r²SCAN gives Ge substituting for Si (14-fold site) in TiTaSi4 [F222] (1 in 24) a lattice constant a of 4.800 Å, a lattice constant b of 8.312 Å, a lattice constant c of 8.583 Å, a mean distance from the doped site to its 14 nearest neighbours of 2.854 Å and a change in volume per atom of 0.498 %.